Crystal, Space group, Case, Method, Remark, Result
amorphous gallium zinc oxide (1:5 Ga:Zn) with one O replaced by F, -, "O site with original O–Zn bond lengths of 1.89, 1.94, 1.96 and 2.19 Å, E_F at the CBM, referenced to ½F₂ and ½O₂", DD-PBE0, a learned potential made the glass; not checked against measurements; one site in one model, "defect formation energy, q = +1 -0.34 eV"
a-SiO₂, -, "reaction Si-O + HCl → Si-Cl + H-O of one molecule with one Si-O bond, one 1.61 Å bond taken as typical, in a 158° Si–O–Si linkage with 4 O on the attacked Si and 2 Si on the leaving-group O, once the product has formed", r2SCAN+rVV10, a learned potential made the glass, Bader charge on the attacked Si atom 3.19 e; net Bader charge on the departing O -1.45 e; Bader charge of the chlorine from the molecule -0.76 e; Bader charge on the transferred H atom 0.65 e
product complex of the gas-phase ligand exchange Al(CH3CH(CH3)O)(CH3)2 + Si2H6 → AlH(CH3)2 + CH3CH(CH3)OSiH2SiH3, -, 2S+1 = 1, PW6B95-D3(BJ)//ωB97X-D3(BJ), not checked against measurements, relative enthalpy at 298 K (vs. separated reactants) -35.9 kJ/mol
aqueous cleavage of the Si-O bond of SiH3-OSiH3 (a cluster model of hydrogen silsesquioxane) by water (helped by H3PO4), -, "explicit solvation by 3 further H2O, 1 mol dm⁻³ etchant, associative mechanism as an alternative to the lowest route found", ωB97M-V/SMD//B3LYP-D4, this method missed its lab check, ΔG‡ at 25 °C (maximum rise in G from the reactants or any prior minimum) 77.8 kJ/mol
amorphous InGaZnO4 (cooled at 3 K/ps), -, "Ga atom (neighbours O at 1.80, 1.81 and 1.88 Å; nearest metal In at 2.93 Å; 1.71 Å from the defect) with the most spin in its sphere at an O vacancy (charge +1; the missing O was bonded to 2 In and 1 Ga; nearest metals Ga at 1.7 Å, In at 1.9 Å, In at 2.4 Å, Zn at 3.2 Å and Zn at 3.3 Å)", r2SCAN, not checked against measurements; a learned potential made the glass; this method's Ga and In couplings were 30 to 70% too small in two measured radicals; the isotropic part lacks core polarization; this form is never the stable one in HSE06, isotropic ⁶⁹Ga hyperfine interaction A_iso 1119 MHz; smallest-magnitude principal value of the ⁶⁹Ga hyperfine tensor 1050 MHz; principal value of A(⁶⁹Ga) with the second-largest magnitude 1055 MHz; largest-magnitude principal value of the ⁶⁹Ga hyperfine tensor 1253 MHz
gas-phase dissociative ionization e⁻ + InH(NMe2)2 → In(NMe2)2⁺ + H + 2 e⁻, -, -, r2SCAN-D4//ωB97X-D3(BJ), not checked against measurements; a ground state's spin is unsure, reaction threshold energy from thermochemistry at 0 K 9.26 eV
"initially bare Si(100), with buckled dimers (p(2×2)), after adsorbing 6.8 F per nm²", -, "reaction 1/2 F2(g) → F(surface), 1.18 nm² cell", RPBE//r2SCAN+rVV10, r2SCAN+rVV10 missed its lab check on metals, "avg. reaction energy, zero to current coverage -4.38 eV; average reaction energy from 5.1 per nm² to this coverage -4.39 eV"
gas-phase reaction Ga(hfac) → Ga + hfac, -, hfac: hexafluoroacetylacetonato, PBE0-D3(BJ), -, "reactant Ga-O distance to the leaving group 2.090 Å; total Mayer-Wiberg bond order to the leaving ligand 0.90; q_Bader(LG), reactant (LG = leaving group) -0.78 e; ΔE_elec for dissociation into unrelaxed fragments 483 kJ/mol"
wet-etch step in which aqueous F⁻ breaks the Ge-Si bond of the SiGe cluster model GeH(OH)₂-SiH₃, -, "3 additional explicit water molecules, 1 M etchant, associative mechanism", ωB97M-V/SMD//B3LYP-D4, this method missed its lab check; ωB97M-V's barriers for Ge and SiGe are far above those from measured etch rates, "ΔG‡ at 25 °C (maximum rise in G from the reactants or any prior minimum) 131.1 kJ/mol; log₁₀(k_TST/s⁻¹) per bond (25 °C, [etchant] = 1 M) -10.2; log10 of the dilute-limit bimolecular TST rate constant per bond in M⁻¹ s⁻¹ at 25 °C -10.2"
amorphous HfO2 with 6.7 OH per nm², -, "tetrakis(dimethylamido)hafnium adsorbed on a full inhibitor layer of trichloro(propyl)silane (bound by Si(nPr)Cl3 + H* → SiC3H7Cl2* + HCl; 2.5 per nm²), less one molecule per cell,, 1.19 nm² cell", r2SCAN+rVV10, not checked against measurements; one patch of a glass that a learned potential made, "adsorption energy for molecular (undissociated) adsorption, negative if favorable -0.96 eV"
SiH₂Cl(ads) → SiHCl(ads) + H(ads) on the Mo(321) surface, -, -, rev-vdW-DF2, -, "breaking Si-H bond distance at the TS 2.03 Å; imaginary frequency of the transition state (magnitude, rigid slab) 582 cm^-1; Q_ads^TS (Bader, net) -0.78 e; ΔZPE‡ (forward) -0.07 eV"
"Rh (111) surface, no adsorbates", -, "etch step Cl2(g) → 2 Cl (each on 3 Rh) (Cl2 breaking its Cl-Cl bond), 0.99 nm² surface cell", RPBE//r2SCAN+rVV10, not checked against measurements; its electronic state is in doubt; r2SCAN+rVV10's magnetism here may be an artefact, "energy of reaction, separated reactants to product -3.20 eV"
NiAl(110) with 1.1 Cl per nm² on its terrace, -, "etch step *Al + *Cl → AlCl(g) (the Al is an adatom, and takes Cl from the terrace), 0.92 nm² cell", transition-state theory on r2SCAN+rVV10, not checked against measurements; a higher saddle may lie on the way; the products lie above the transition state, log10(k/s⁻¹) for barrier crossing at 25 °C 10.6; log10(k/s⁻¹) for barrier crossing at 250 °C 11.5; log10(k/s⁻¹) for barrier crossing at 600 °C 11.9
isolated Ru adatom on Co(0001) at an A step (square microfacet), -, -, r2SCAN+rVV10, -, energy change on moving from the terrace to the foot of the step -0.717 eV
Na, Im-3m, r2SCAN structure, HSE06 + Boltzmann transport with a constant mean free path, the same calculation in r2SCAN missed its lab check, ordinary Hall coefficient R_0 in the weak-field limit at 295 K (negative for electron-like carriers) -2.35 ×10⁻¹⁰ m³/C
GaN(0001) surface with spectator H adatoms away from the reaction site, -, "reaction SiH2(g) + NH2* → NH(SiH3)* (insertion in a surface bond) at a surface Ga atom, three out of four top-layer atoms carry H, as does an Ga next to the site, 1.05 nm² simulation cell", RPBE//r2SCAN+rVV10, not checked against measurements; a higher saddle may lie on the way; the surface rearranged as it relaxed, E_a (relative to the adsorbed state) 3.10 eV; reverse activation barrier E_a(rev) 2.47 eV
isolated system of one neutral cobalt atom and one neutral iridium atom, -, "lowest state found, referenced to the free atoms", scalar-relativistic Hartree-Fock, "not checked against measurements; lacks spin-orbit coupling, which matters here", E_int at R = 1 Å 145.1 eV; E_int at R = 1.1 Å 89.56 eV; E_int at R = 1.2 Å 56.96 eV; E_int at R = 1.3 Å 37.35 eV; E_int at R = 1.4 Å 25.19 eV; E_int at R = 1.5 Å 17.14 eV
gaseous Ni(PMe3), -, name: (trimethylphosphine)nickel, ωB97M-V without VV10//ωB97X-D3(BJ), not checked against measurements; a ground state's spin is unsure, static electronic polarizability (α_xx + α_yy + α_zz)/3 16.6 Å3
a shorted capacitor of wurtzite AlN (0001) between W(110) electrodes, -, "12 cation planes thick, bcc W strained to fit the film, abrupt single-domain model, planes counted from the interface that the polarization points away from", r2SCAN+rVV10, not checked against measurements, g(E_F) for cation layer 1 0.011 per eV per cation; g(E_F) for cation layer 2 0.00092 per eV per cation; g(E_F) for cation layer 3 9.8e-05 per eV per cation; g(E_F) for cation layer 4 9.8e-06 per eV per cation; g(E_F) for cation layer 5 9.5e-07 per eV per cation; g(E_F) for cation layer 6 1.7e-07 per eV per cation
ligand substitution reaction [Mo(H₂O)₆]³⁺ + NH₃ → [Mo(NH₃)(H₂O)₅]³⁺ + H₂O in water, -, -, PBE0-D3(BJ)/SMD//B3LYP-D4 with no outer waters, the same calculation in ωB97M-V/SMD missed its lab check; the method's mean absolute error on like measurements is 8.8 log units, lg K for complex formation at 25 °C 9.1
amorphous Al₂O₃ with 7.2 OH/nm², -, "bis(ethylcyclopentadienyl)ruthenium adsorbed on a full inhibitor layer of aniline (bound by aniline + OH* → C6H6N* + H2O; 4.5 per nm²), 1.11 nm² supercell", optB88-vdW//r2SCAN+rVV10, not checked against measurements; one patch of a glass that a learned potential made; the slab has a lower form, "adsorption energy for molecular (undissociated) adsorption, negative if favorable -0.88 eV"
the reaction RuCl2(CO)* → RuCl2* + CO* on Ru/Si-terminated CsCl-type RuSi(110), -, -, rev-vdW-DF2, this method puts whole depositions too far uphill, ΔE_r (each adsorbed species calculated separately) -0.17 eV
gaseous PtCl2(CO)2⁻, -, "doublet, anion of: dicarbonyldichloroplatinum", ωB97X-D3(BJ), -, shortest Pt–Cl bond length (central atom to ligand) 2.350 Å; maximum Pt–Cl distance (central atom to ligand) 2.435 Å; shortest Pt–C bond length (central atom to ligand) 1.853 Å; maximum Pt–C distance (central atom to ligand) 2.008 Å; θ_C-Pt-C 94 °; smallest carbon–platinum–chlorine angle 87 °
a single Ru adatom on V(110), -, -, RPBE, the same calculation in r2SCAN+rVV10 missed its lab check on metal adatoms; the slab's magnetism may be an artefact, energy change on adsorbing an isolated atom on the surface (negative if bound) -6.295 eV
reaction CO* → C* + O* on Si-terminated tetragonal MoSi2(112), -, -, rev-vdW-DF2, this method missed its lab check; the surface itself rearranges, energy barrier for the surface reaction from the adsorbed initial state 0.77 eV; transition-state energy referenced to the vapor-phase reactant 0.01 eV
amorphous indium zinc oxide with an atomic In:Zn ratio of 5:1, -, "O atom (bonded to 4 In; 3.09 Å from the defect) at interstitial H (charge +1; as a hydroxyl; nearest metals In at 2.6 Å, In at 2.7 Å, In at 2.9 Å, In at 3.0 Å and In at 3.2 Å)", r2SCAN, such values missed their lab check; a learned potential made the glass, nuclear quadrupole coupling constant C_Q of ¹⁷O 2.30 MHz; asymmetry parameter η of the electric field gradient tensor 0.81
gas-phase dissociation Zr(NH2)2(NMe2)⁻ → Zr(NH2)2 + NMe2⁻, -, -, ωB97M-V//ωB97X-D3(BJ), not checked against measurements; a ground state's spin is unsure; spin-contaminated, 0 K dissociation energy 3.59 eV
Ruddlesden-Popper Sr₂TiO₄ with 1 K_Sr + 1 Ta_Ti in a supercell of 4 formula units, -, "lowest arrangement found, stress-free, space group Pmm2, the ideal Ruddlesden-Popper cell's axes a ≤ b, single domain at 0 K and fixed strain", LDA, the same calculation in r2SCAN+rVV10 missed its lab check, lowest principal value of the static dielectric constant κ 16.5; median eigenvalue of the static permittivity tensor ε_s 87.8; largest principal static dielectric constant 92.1
AlH₂(CH₂CHCH₂) on the Al/Rh-terminated (110) surface of RhAl, -, -, optB88-vdW//rev-vdW-DF2, the same calculation in rev-vdW-DF2 missed its lab check, "E_ads (negative if bound) -3.08 eV; E_f [reference phases: Al(s), CH₄(g), H₂(g)] 0.83 eV"
rutile-type TiO₂ with 1 Zn and 1 W substituted on the Ti sublattice per 8-formula-unit cell, -, "most stable ordering identified (P1), optimized at zero stress, undistorted rutile axes labeled so that a ≤ b", PBEsol, "the same calculation in r2SCAN+rVV10 missed its lab check; functionals give different space groups; the cell is polar, so this may be a frozen ferroelectric's response; undoped rutile TiO2 comes out much too soft", soft-mode wavenumber along a 19 cm^-1; frequency of the b-polarised soft phonon 19 cm^-1; ω_soft (E ∥ c) 120 cm^-1; soft-mode fraction of the ionic dielectric constant along a 0.68; soft-mode share of the b-axis lattice permittivity 0.70; Δε_soft/ε_ion along c 0.24
gas-phase reaction Hf(CH3O)3Cp + SiH3OH → Hf(OSiH3)(CH3O)2Cp + CH3OH, -, "second reactant: a molecular model of a lone silanol, in its smallest model; surface modeled: silica", ωB97M-V//ωB97X-D3(BJ), -, Eckart transmission coefficient for the highest-energy transition state at 100 °C 1; Eckart transmission coefficient for the highest-energy transition state at 200 °C 1; Eckart transmission coefficient for the highest-energy transition state at 300 °C 1; Eckart transmission coefficient for the highest-energy transition state at 400 °C 1
15.6 O/nm² at the interface of two hcp Ru(101̄0) crystals, -, "listed in order from bottom to top, close-packed rows aligned in plane", LAK + Landauer transport, the same calculation in r2SCAN missed its lab check on sharp joins of pure metals; an idealized interface, resistance-area product 1.55 fΩ m²; mean electron reflection probability 68.7 %; Landauer G/A 0.4433 ×10¹⁵ S/m²